Simulation summary

formula & symmetry & theory & heat of formation [eV/atom] \\
\hline
CuAuO & Cmme & DFT-PBEsol & -0.16 \\
CdCu3S4 & P3m1 & DFT-PBEsol & -0.27 \\